Calculated properties

Task: estimate the r²SCAN result for an In atom (bonded to 4 O and 1 H; to 5 O without the defect; 1.83 Å from the defect) at an O vacancy holding one H (charge +1; as H on metal; the missing O was bonded to 3 In and 1 Zn; nearest metals Zn at 1.9 Å, In at 2.0 Å, In at 2.4 Å, In at 2.4 Å and Ga at 3.5 Å) in amorphous form of InGaZnO$_{4}$ (remark: such values missed their lab check, which had only other elements; a learned potential made the glass).
Answer: C_Q (e²qQ/h) of ¹¹⁵In 88 MHz and asymmetry parameter of the nuclear quadrupole interaction 0.68